Computed values

otherwise H-covered Si(001)-2×1 with unrebonded SB steps, reaction SiH2(g) → SiH2* (addition to dangling bonds; the Si atom bridges the two sites) at two neighbouring atoms of a step's edge (bare Si and bare Si), 4.73 nm² cell by RPBE//r2SCAN+rVV10 (remark: r2SCAN+rVV10 missed its lab check on barriers; a barrierless path may exist; a spin crossing wasn't calculated; a structure isn't fully relaxed) -> transition state energy with respect to the isolated reactants -1.97 eV
clean TiN(100) surface, reaction WCl5 → WCl4* + Cl* at a full inhibitor layer of aniline (bound by aniline → C6H6N* + ½ H2; 4.5 per nm²), surface cell area 1.78 nm² by optB88-vdW//r2SCAN+rVV10 (remark: not checked against measurements; the top may be a constrained point on the way into the layer) -> TS energy relative to separated reactants 0.59 eV, TS energy on the inhibited surface relative to that on the uninhibited surface, each at its best site 5.05 eV
amorphous SiBCN with 8% H (modelled as Si28B24N54C8H10), reaction Si-N + H2 → Si-H + H-N of one molecule with one Si-N bond, at one 1.77 Å bond picked as typical, with the attacked Si bonded to 4 N, and the leaving N to 1 B and 2 Si at angles of 110° and 130° to the bond by rev-vdW-DF2 on r2SCAN+rVV10 geometries (remark: barely checked against measurements; the glass is a bond-switching model; this glass's gap and easiest reactions may be those of defects; probably about 0.2 eV too low, to judge by coupled cluster on molecules; the highest of 2 saddles; the attacked bond doesn't fully break) -> transition state energy E_TS (referenced to the free gas and pristine glass) 2.79 eV, energy barrier relative to the most stable pre-reaction complex at the bond 2.98 eV
clean molybdenum (110) surface, reaction MoCl5 → MoCl4* + Cl* at a full inhibitor layer of butanal (bound by butanal → C4H7O* + ½ H2; 5.9 per nm²), surface cell area 1.54 nm² by r2SCAN+rVV10 (remark: not checked against measurements; the inhibitors move aside, over an unknown barrier; the top may be a constrained point on the way into the layer) -> TS energy relative to separated reactants -0.64 eV
a-SiO2 with an OH site density of 4.1 sites/nm², reaction O-[C3H9Si]* + HfCp2Cl2 → O-Hf(C5H5)2Cl* + [C3H9Si]Cl (HfCp2Cl2 = dichlorobis(cyclopentadienyl)hafnium) at a full inhibitor layer of (dimethylamino)trimethylsilane (bound by SiMe3(NMe2) + H* → SiC3H9* + C2H7N; 2.8 per nm²), surface cell area 1.45 nm² by HSE06-D3(BJ)//r2SCAN+rVV10 (remark: not checked against measurements; a higher saddle may lie on the way; one patch of a glass that a learned potential made; the slab has a lower form) -> TS energy relative to separated reactants 2.19 eV, activation barrier relative to the adsorbed state 2.92 eV
amorphous Si3N4 with 4.3 NH2 and 4.3 NH per nm², reaction RuO4 → RuO4* (in which the surface's Si-N bond parts) at a full inhibitor layer of 2,2,6,6-tetramethyl-3,5-heptanedione (enol) (bound by Hthd + NH2* → C11H19O2* + NH3; 1.7 per nm²), less one molecule per cell,, 1.16 nm² cell by r2SCAN+rVV10 (remark: not checked against measurements; from a constrained structure, not a true saddle; its edge-sharing tetrahedra may be unusually reactive; one patch of a glass that a learned potential made; the reference layer relaxed to a lower form; the slab has a lower form) -> TS energy relative to separated reactants 3.43 eV, activation barrier relative to the adsorbed state 4.21 eV, TS energy on the inhibited surface relative to that on the uninhibited surface, each at its best site 3.02 eV
amorphous HfO2 network, reaction Hf-O + NH3 → Hf-NH2 + H-O of one molecule with one Hf-O bond, on average for 3 bonds taken as representative by r2SCAN on r2SCAN+rVV10 geometries (remark: barely checked against measurements; a learned potential made the glass; probably about 0.2 eV too low, to judge by coupled cluster on molecules; the search is unsure in glasses with a metal; at some sites the attacked bond doesn't fully break) -> transition state energy E_TS (referenced to the free gas and pristine glass) 2.91 eV
clean ruthenium (0001) surface, reaction Ru(dmbd)(CO)3 → Ru(dmbd)(CO)3* (between the inhibitors; Ru(dmbd)(CO)3 = tricarbonyl(2,3-dimethylbutadiene)ruthenium) at a full inhibitor layer of aniline (bound by aniline → C6H6N* + ½ H2; 1.9 per nm²), surface cell area 1.57 nm² by optB88-vdW//r2SCAN+rVV10 (remark: not checked against measurements; the top may be a constrained point on the way into the layer) -> TS energy relative to separated reactants -0.53 eV, activation barrier relative to the adsorbed state 0.41 eV
bare W(110), reaction Mo(MeCp)(CO)2(NO) → O* + C8H7MoNO2* (Mo(MeCp)(CO)2(NO) = dicarbonyl(methylcyclopentadienyl)(nitrosyl)molybdenum) at a full inhibitor layer of butanethiol (bound by BuSH → C4H9* + S* + ½ H2; 2.7 per nm²), 1.48 nm² cell by optB88-vdW//r2SCAN+rVV10 (remark: not checked against measurements; its electronic state is in doubt; the inhibitors move aside, over an unknown barrier; the top may be a constrained point on the way into the layer) -> TS energy relative to separated reactants -0.16 eV
bare Pt(111), reaction Ru(chd)(CO)3 → RuC9H8O3* (in which its Ru-C bond parts; Ru(chd)(CO)3 = tricarbonyl(1,3-cyclohexadiene)ruthenium), 1.07 nm² cell by r2SCAN+rVV10 (remark: this method missed its lab check on barriers; its electronic state is in doubt; the saddle may be that of another motion) -> TS energy relative to separated reactants -0.80 eV
amorphous ZrO2 network, reaction Zr-O + H2O → Zr-OH + H-O of one molecule with one Zr-O bond, one site chosen for a low-lying TS, d(Zr–O) = 1.99 Å, ∠Zr–O–Zr = 119°, 6 O on the attacked Zr, 2 Zr on the leaving O by r2SCAN+rVV10 (remark: barely checked against measurements; a learned potential made the glass; other bonds change too; probably about 0.2 eV too low, to judge by coupled cluster on molecules; the search is unsure in glasses with a metal; the attacked bond doesn't fully break) -> transition state energy E_TS (referenced to the free gas and pristine glass) -0.38 eV, energy barrier relative to the most stable pre-reaction complex at the bond 0.16 eV
a-Al2O3 with an OH site density of 7.2 sites/nm², reaction Ru(tmm)(CO)3 → Ru(tmm)(CO)2* + CO (Ru(tmm)(CO)3 = tricarbonyl(trimethylenemethane)ruthenium) at a full inhibitor layer of (dimethylamino)trimethylsilane (bound by SiMe3(NMe2) + H* → SiC3H9* + C2H7N; 2.7 per nm²), less one molecule per cell,, surface cell area 1.11 nm² by rev-vdW-DF2//r2SCAN+rVV10 (remark: not checked against measurements; one patch of a glass that a learned potential made; the slab has a lower form) -> TS energy relative to separated reactants 1.20 eV, activation barrier relative to the adsorbed state 1.79 eV, TS energy on the inhibited surface relative to that on the uninhibited surface, each at its best site 0.32 eV, reaction energy from the separated reactants to the adsorbed products 1.18 eV, energy of the separated products relative to the separated reactants 1.19 eV